DFT results

diamond cubic silicon [Fd-3m], C_i–Au_Si center, charge 0, spin 3/2, about Cs symmetry, nucleus: Si with 1 C at 1.83 Å, 3 Si at 2.32 to 2.50 Å and 1 Au at 2.48 Å, 1.83 Å from the atom with the most spin by HSE06 (remark: a state with opposed spins is lower; the ground state is unsure; the isotropic part lacks core polarization) => principal ²⁹Si hyperfine value (smallest in size) 2.99 MHz, principal ²⁹Si hyperfine value (middle in size) 20.4 MHz, principal ²⁹Si hyperfine value (largest in size) 20.6 MHz